Simulation summary

Formula	Space group	System	Functional	Remark	Result
C (carbon)	Fd-3m, No. 227	Cu interstitial, charge +1, no free-carrier scattering, 1e20 defects/cm³	r2SCAN + T-matrix and Boltzmann transport	this method missed its lab check on dopants that give free carriers; may not be converged in the phonon mesh; rough, as a distortion around the defect is nearly unstable	κL (300 K, boundary MFP 20 nm) 54.2 W m-1 K-1; κL (300 K, boundary MFP 100 nm) 122 W m-1 K-1; κL (300 K, boundary MFP 1000 nm) 203 W m-1 K-1
4H-carborundum	-	Bi-for-C substitution, 4H polytype, hexagonal (h) C site, charge +1, no free-carrier scattering, averaged over directions	r2SCAN + T-matrix and Boltzmann transport	this method missed its lab check on dopants that give free carriers; the defect's scattering is probably a little low	κph (T = 300 K, n_def = 1 × 10¹⁷ cm⁻³) 424 W m-1 K-1; phonon thermal conductivity at room temperature and a defect density of 1 × 10¹⁸ cm⁻³ 396 W m-1 K-1; lattice heat conductivity for 1 × 10¹⁹ defects per cubic centimeter at room temperature 290 W m-1 K-1; 300 K lattice thermal conductivity at a defect density of 1E20 cm-3 122 W m-1 K-1
BN (boron nitride)	F-43m, No. 216	O-for-N substitution, charge +1, no free-carrier scattering, 1e20 defects/cm³	r2SCAN + T-matrix and Boltzmann transport	this method missed its lab check on dopants that give free carriers	lattice thermal conductivity at room temperature with defect scattering from the mass difference only 806 W m-1 K-1
zinc-blende GeSi	F-43m, No. 216	vanadium-for-Si substitution, ordered model, charge -1, 2 unpaired electrons, no free-carrier scattering, 1e20 defects/cm³	PBEsol (partly with r2SCAN force constants) + T-matrix and Boltzmann transport	the same calculation in r2SCAN missed its lab check on dopants that give free carriers; leaves out scattering by the defect's spin or reorientation; from a small supercell, whose images affect the defect strongly; the real, disordered material conducts heat much less well	lattice thermal conductivity at room temperature with defect scattering from the mass difference only 97.8 W m-1 K-1; κL (300 K, defect IFC perturbation only) 44.9 W m-1 K-1